Computed values

Ti at the Σ7 symmetric tilt GB with (321) boundary plane and [$\bar{1}$11] rotation axis in fcc Ir (optimal segregation site, A = 0.83 nm² per solute atom) was studied in r2SCAN meta-GGA, where its solute-to-nearest-Ir distance for the Ti solute equals 2.62 Å, its Bader charge on the Ti solute atom equals 1.63 e and its atomic volume of the Ti solute (Voronoi) equals 15.2 Å3.